First-principles data

According to r²SCAN+rVV10, orthorhombic GaZnY3CaSe8 in Pmn21, no. 31 has a magnetic moment of 0.00 μB/atom. According to r2SCAN meta-GGA, Ir8Zn4GaSi3 in I4/mmm has a magnetic moment of 0.00 μB/atom. At the r2SCAN meta-GGA level, HfAs2 in Pnnm shows a magnetic moment of 0.00 μB/atom. According to HSE06+D3, Li2HfI6 in R-3 has a magnetic moment of 0.00 μB/atom. According to r²SCAN+rVV10, tetragonal Al6Rb7Si6 in I4/mmm, no. 139 has a magnetic moment of 0.00 μB/atom. At the r2SCAN meta-GGA level, monoclinic ZnMgAgF5 in C2/c, no. 15 shows a magnetic moment of 0.00 μB/atom. At the r2SCAN meta-GGA level, rhombohedral HgBaO2 in R-3m, no. 166 shows a magnetic moment of 0.00 μB/atom. At the r2SCAN meta-GGA level, monoclinic Hf6ZnN3 in P21/m, no. 11 shows a magnetic moment of 0.00 μB/atom. According to r2SCAN meta-GGA, monoclinic Ta13O33 in P2/m, no. 10 has a magnetic moment of 0.00 μB/atom. At the r²SCAN+rVV10 level, CaY6ZrON7 in P4/mmm shows a magnetic moment of 0.00 μB/atom. According to r²SCAN+rVV10, tetragonal Sn2Al3Ru8Ta3 in P4/mmm, no. 123 has a magnetic moment of 0.00 μB/atom. At the DFT (PBEsol) level, monoclinic Hg2W8V4Ti in C2/m, no. 12 shows a magnetic moment of 0.00 μB/atom. According to r2SCAN meta-GGA, hexagonal W18C19 in P-6, no. 174 has a magnetic moment of 0.00 μB/atom. At the r²SCAN+rVV10 level, triclinic V5Sn6La6S22 in P-1, no. 2 shows a magnetic moment of 0.00 μB/atom. According to BEEF-vdW, triclinic Ti3Al5O13 in P-1, no. 2 (remark: the magnetic order is undecided) has a magnetic moment of 0.00 μB/atom. At the HSE06 hybrid DFT level, orthorhombic MoWP2N2 in Pmc21, no. 26 shows a magnetic moment of 0.00 μB/atom.